{"compound": "SrZr2SnS6", "space_group": "Pmn2_1", "method": "r²SCAN", "computed band gap [eV]": 1.28}